- diffusion of the Si vacancy along the coincidence interface of tetragonal MoSi2(110) with β-Si3N4(0001), matched at 3:1 surface cells, rotated by 29.9°, Si3N4 strained by 3.1% and 2.8%: r²SCAN (remark: this method missed its lab check; an idealized interface) segregation energy from the same defect in bulk MoSi2 (negative if bound) -0.27 eV